HSE run on orthorhombic distrontium silicate(001) (Fddd, #70), 6.4 Å thick layer finished: EA = 2.00 eV
HSE run on Hg2ZnSe3 (P3m1), (11-20) surface, 8.4 Å film finished: EA = 4.34 eV
LDA run on hexagonal calcia(10-10) (P63/mmc, #194), 10.3 Å thick layer finished: EA = 1.73 eV; vs measured: CaO (Fm-3m): electron affinity 0.8 eV (approximate)
PBEsol+SOC run on NaMn3O6 (C2/m), (010) surface, 4.2 Å film finished: EA = 5.10 eV
GGA-PBEsol run on cubic KNa2P(110) (Fm-3m, #225), 7.6 Å thick layer finished: EA = 2.96 eV
GGA-PBEsol run on monoclinic Sr2SnO2S2(010) (C2/m, #12), 7.6 Å thick layer finished: EA = 2.80 eV
r2SCAN+SOC run on trigonal ScCuSe2(11-20) (P3m1, #156), 11.7 Å thick layer finished: EA = 3.80 eV
r²SCAN run on TlCO2H (Pnna), (001) surface, 5.8 Å film finished: EA = 3.50 eV
LDA run on monoclinic RbKSe5(010) (Cm, #8), 8.4 Å thick layer finished: EA = 3.27 eV
HISS+SOC run on RbSiH3 (P21/m), (010) surface, 13.4 Å film finished: EA = 1.23 eV
r²SCAN run on monoclinic TlNbOF4(100) (C2, #5), 13.9 Å thick layer finished: EA = 4.05 eV
SOGGA run on Ra2MgF6 (I4/mmm), (100) surface, 8.2 Å film finished: EA = 1.48 eV